Simulation summary

1. Cs2Cd2OSe2 [C2/m], (010) surface, 10.8 Å film: PBEsol VBM depth below vacuum 4.52 eV
2. luzonite Cu3AsS4: HSE06 density of electronic states g(E) within roughly 0.4 eV on either side of the Fermi level 0.003 states/eV per atom